Computed values

Sc6C2PSe3 [C2/m] was studied in r2SCAN, where its ε_2^inter(0.5 eV) equals 2.7, its ε_2^inter(0.75 eV) equals 0.73, its ε_2^inter(1 eV) equals 0.51, its ε_2^inter(1.25 eV) equals 0.60, its ε_2^inter(1.5 eV) equals 1.0 and its ε_2^inter(2 eV) equals 8.5.
Within r²SCAN+rVV10, ScTe5 [Cm] is found to have an ε_2^inter(0.5 eV) of 8.0, an ε_2^inter(0.75 eV) of 11, an ε_2^inter(1 eV) of 9.7, an ε_2^inter(1.25 eV) of 10, an ε_2^inter(1.5 eV) of 13 and an ε_2^inter(2 eV) of 19.
Ag4Au4In [I4/mmm] was studied in r2SCAN, where its ε_2^inter(0.5 eV) equals 103, its ε_2^inter(0.75 eV) equals 54, its ε_2^inter(1 eV) equals 26, its ε_2^inter(1.25 eV) equals 13, its ε_2^inter(1.5 eV) equals 7.4 and its ε_2^inter(2 eV) equals 4.2.
Co9MnV2 [P4/mmm] was studied in r2SCAN, where its ε_2^inter(0.5 eV) equals 71, its ε_2^inter(0.75 eV) equals 63, its ε_2^inter(1 eV) equals 57, its ε_2^inter(1.25 eV) equals 57, its ε_2^inter(1.5 eV) equals 44 and its ε_2^inter(2 eV) equals 31.
BiAu2Te [R-3m] was studied in r²SCAN+rVV10, where its ε_2^inter(0.5 eV) equals 112, its ε_2^inter(0.75 eV) equals 91, its ε_2^inter(1 eV) equals 48, its ε_2^inter(1.25 eV) equals 30, its ε_2^inter(1.5 eV) equals 26 and its ε_2^inter(2 eV) equals 19.
In5Hf4Mg [P4/mmm] was studied in r2SCAN, where its ε_2^inter(0.5 eV) equals 68, its ε_2^inter(0.75 eV) equals 39, its ε_2^inter(1 eV) equals 28, its ε_2^inter(1.25 eV) equals 25, its ε_2^inter(1.5 eV) equals 21 and its ε_2^inter(2 eV) equals 21.
BaPt2In2 [P4/nmm] was studied in r2SCAN, where its ε_2^inter(0.5 eV) equals 62, its ε_2^inter(0.75 eV) equals 42, its ε_2^inter(1 eV) equals 33, its ε_2^inter(1.25 eV) equals 27, its ε_2^inter(1.5 eV) equals 22 and its ε_2^inter(2 eV) equals 12.
Al2Pt4Pd3 [C2/m] was studied in r2SCAN, where its ε_2^inter(0.5 eV) equals 90, its ε_2^inter(0.75 eV) equals 57, its ε_2^inter(1 eV) equals 45, its ε_2^inter(1.25 eV) equals 37, its ε_2^inter(1.5 eV) equals 35 and its ε_2^inter(2 eV) equals 27.
Within r2SCAN, Y4GeAs2Se [P2/m] is found to have an ε_2^inter(3 eV) of 8.9 and an ε_2^inter(5 eV) of 9.2.
Within r2SCAN, La2AgGa7 [P4mm] is found to have an ε_2^inter(3 eV) of 17 and an ε_2^inter(5 eV) of 6.8.
Ta3TiGe2C2 [P3m1] was studied in r2SCAN, where its ε_2^inter(3 eV) equals 14 and its ε_2^inter(5 eV) equals 12.
Within r2SCAN, Zn2Ba3Ge3 [Cmcm] is found to have an ε_2^inter(0.5 eV) of 4.9, an ε_2^inter(0.75 eV) of 6.9, an ε_2^inter(1 eV) of 14, an ε_2^inter(1.25 eV) of 21, an ε_2^inter(1.5 eV) of 20 and an ε_2^inter(2 eV) of 25.
Within r2SCAN, Ni2LaCaP2 [P-3m1] is found to have an ε_2^inter(3 eV) of 8.0 and an ε_2^inter(5 eV) of 6.2.
Within r2SCAN, AlGaZnAg3 [P2_1/m] is found to have an ε_2^inter(0.5 eV) of 161, an ε_2^inter(0.75 eV) of 103, an ε_2^inter(1 eV) of 62, an ε_2^inter(1.25 eV) of 41, an ε_2^inter(1.5 eV) of 30 and an ε_2^inter(2 eV) of 18.
Within r2SCAN, AuSr4 [Pm-3m] is found to have an ε_2^inter(0.5 eV) of 51, an ε_2^inter(0.75 eV) of 44, an ε_2^inter(1 eV) of 27, an ε_2^inter(1.25 eV) of 22, an ε_2^inter(1.5 eV) of 12 and an ε_2^inter(2 eV) of 4.3.
Within r2SCAN, Y3Mg3AgAl2 [P-62m] is found to have an ε_2^inter(3 eV) of 8.2 and an ε_2^inter(5 eV) of 6.2.
Within r2SCAN, CaAu2Ge2 [I4/mmm] is found to have an ε_2^inter(0.5 eV) of 23, an ε_2^inter(0.75 eV) of 19, an ε_2^inter(1 eV) of 15, an ε_2^inter(1.25 eV) of 9.2, an ε_2^inter(1.5 eV) of 7.9 and an ε_2^inter(2 eV) of 9.3.
Within r2SCAN, ScHfNi2 [Amm2] is found to have an ε_2^inter(0.5 eV) of 73, an ε_2^inter(0.75 eV) of 53, an ε_2^inter(1 eV) of 35, an ε_2^inter(1.25 eV) of 25, an ε_2^inter(1.5 eV) of 22 and an ε_2^inter(2 eV) of 20.
SnGa6Mg2 [Imm2] was studied in r2SCAN, where its ε_2^inter(3 eV) equals 15 and its ε_2^inter(5 eV) equals 3.3.
SnPt2Ca2 [C2/c] was studied in r2SCAN, where its ε_2^inter(3 eV) equals 9.9 and its ε_2^inter(5 eV) equals 6.9.
Ru2ZrSi2 [I4/mmm] was studied in r2SCAN, where its ε_2^inter(3 eV) equals 12 and its ε_2^inter(5 eV) equals 9.6.
Ag6ScY5 [Cmmm] was studied in r2SCAN, where its ε_2^inter(3 eV) equals 5.8 and its ε_2^inter(5 eV) equals 5.5.
cuprous hexafluoroantimonate (CuSbF6) [P-31c] was studied in r2SCAN, where its ε_2^inter(0.5 eV) equals 4.5, its ε_2^inter(0.75 eV) equals 4.1, its ε_2^inter(1 eV) equals 4.7, its ε_2^inter(1.25 eV) equals 8.9, its ε_2^inter(1.5 eV) equals 5.5 and its ε_2^inter(2 eV) equals 1.4.
Within r2SCAN, Al3Au2Y2 [C2/m] is found to have an ε_2^inter(0.5 eV) of 58, an ε_2^inter(0.75 eV) of 56, an ε_2^inter(1 eV) of 47, an ε_2^inter(1.25 eV) of 36, an ε_2^inter(1.5 eV) of 26 and an ε_2^inter(2 eV) of 19.